DFT results

The (100) surface of Fr2MgF4 in I4/mmm (8.4 Å film) was studied in HISS (remark: doubtful: it includes the strain energy of another functional's geometry), where its surface energy equals 0.28 J/m2.

Within DFT (r2SCAN), the (100) surface of HgZn4S4Se in Imm2 (3.9 Å film) is found to have a surface energy of 0.35 J/m2.

Within HISS, CuZr4C2N(11-20) surface in R-3m, no. 166 (8.2 Å thick) (remark: doubtful: it includes the strain energy of another functional's geometry) is found to have a surface energy of 2.63 J/m2.

Within EAM (force field), Cu2Ni5Ti(100) surface in I4/mmm, no. 139 (9.0 Å thick) is found to have a surface energy of 1.71 J/m2.

Mn2ZrP2(100) surface in I4/mmm, no. 139 (7.6 Å thick) was studied in DFT (r2SCAN) (remark: doubtful: it includes the strain energy of another functional's geometry), where its surface energy equals 2.62 J/m2.

Within DFT (LDA), CuRh3(11-20) surface in R-3m, no. 166 (6.7 Å thick) (remark: doubtful: it includes the strain energy of another functional's geometry) is found to have a surface energy of 2.99 J/m2.

Within LDA (VWN), the (001) surface of Y2Zr2N3 in C2/m (11.1 Å film) (remark: doubtful: it includes the strain energy of another functional's geometry) is found to have a surface energy of 1.95 J/m2.

Within hybrid DFT (HSE06), Pt3Rh(100) surface in I4/mmm, no. 139 (9.7 Å thick) (remark: doubtful: it includes the strain energy of another functional's geometry) is found to have a surface energy of 2.17 J/m2.

Be2MgSe3(010) surface in Cc, no. 9 (11.5 Å thick) was studied in DFT (r2SCAN), where its surface energy equals 0.52 J/m2.

Within BEEF-vdW, TiZrSi(100) surface in P4/nmm, no. 129 (9.4 Å thick) is found to have a surface energy of 2.29 J/m2.

Co3RhMn4(100) surface in I4/mmm, no. 139 (6.1 Å thick) was studied in AM05 (remark: doubtful: it includes the strain energy of another functional's geometry), where its surface energy equals 3.00 J/m2.

Within DFT (r2SCAN), the (001) surface of MoCoGe in Pnma (13.9 Å film) is found to have a surface energy of 2.38 J/m2.

A (10-10) slab of magnesium germanide (Mg2Ge) in P-62m, no. 189 (18.5 Å thick) was studied in MS-B86bl (remark: doubtful: it includes the strain energy of another functional's geometry), where its surface energy equals 0.85 J/m2.

RhCaSb2(100) surface in P4/nmm, no. 129 (8.6 Å thick) was studied in DFT (r2SCAN), where its surface energy equals 0.62 J/m2.

AlLuMgO4(11-20) surface in R3m, no. 160 (6.7 Å thick) was studied in DFT (r2SCAN), where its surface energy equals 1.27 J/m2.

ordered Ga0.75Al0.25As(11-20) surface in P3m1, no. 156 (4.0 Å thick) was studied in SevenNet-0 (machine-learned potential), where its surface energy equals 0.42 J/m2.

CuPt(110) surface in Pmc2_1, no. 26 (7.9 Å thick) was studied in DFT (r2SCAN), where its surface energy equals 2.00 J/m2.

Within DFT (LDA), the (0001) surface of Pu2TaRh9 in P-3m1 (6.8 Å film) is found to have a surface energy of 2.22 J/m2.

The (100) surface of In4AlP2Sb3 in C2 (4.9 Å film) was studied in PET-MAD-S 1.6 (machine-learned potential), where its surface energy equals 0.77 J/m2.

Within PET-OMat-S (machine-learned potential), AlMoNbTi(110) surface in P4mm, no. 99 (9.2 Å thick) is found to have a surface energy of 2.07 J/m2.

Within DFT (PBEsol), the (311) surface of NiSi2 in Fm-3m (9.8 Å film) is found to have a surface energy of 1.57 J/m2.

Within MACE-MPA-0 (machine-learned potential), C14 Ir2Mg(10-10) surface (4.5 Å thick) is found to have a surface energy of 1.74 J/m2.

NiPt5Co4(110) surface in P4/mmm, no. 123 (5.7 Å thick) was studied in DFT (r2SCAN), where its surface energy equals 2.18 J/m2.

Within HISS, SrHOCl(11-20) surface in P6_3mc, no. 186 (8.2 Å thick) (remark: doubtful: it includes the strain energy of another functional's geometry) is found to have a surface energy of 0.45 J/m2.